Calculated properties

According to DFT-PBE, scheelite-type INaO₄ [I4₁/a] (biaxially strained by +3% in the (001) plane) (remark: doubtful) has a harmonic mean of the directional hole effective masses of 4.060 m_0.

According to DFT-PBEsol, a nanosheet of PbCdBr₄ (lead cadmium bromide) (under an in-plane biaxial strain of +1%) has a harmonic mean of the directional hole effective masses of 1.149 m_0, an energy difference ΔE with respect to the unstrained lattice of 0.682 meV per atom and an avg. in-plane σ2D (tension > 0) of 0.269 N/m.

At the revPBE level, orthorhombic Al₃As₂P [Imm2] shows a harmonic mean of the directional hole effective masses of 0.285 m_0.

According to vdW-DF-cx, rhombohedral AsO₈PPb₃ [R3m] (remark: doubtful) has a harmonic mean of the directional hole effective masses of 1.843 m_0.

At the DFT-PBEsol level, rhombohedral Y₂Sc₄InN₇ (yttrium scandium indium nitride) [R3m] (remark: doubtful: the gap is so narrow that the bands may be inverted) shows a harmonic mean of the directional hole effective masses of 0.627 m_0.

According to AM05, rhombohedral Li₂TaNbO₆ (lithium tantalum niobium oxide) [R3] has a harmonic mean of the directional hole effective masses of 2.075 m_0.

At the DFT-r2SCAN level, cubic CaSO₄ (calcium sulfate) [F-43m] (remark: doubtful) shows a harmonic mean of the directional hole effective masses of 4.051 m_0.

According to DFT-PBEsol, a nanosheet of BiSScTe₂ (under an in-plane biaxial strain of +1%) has a harmonic mean of the directional hole effective masses of 0.362 m_0, an energy difference ΔE with respect to the unstrained lattice of 0.931 meV per atom and an avg. in-plane σ2D (tension > 0) of 0.813 N/m.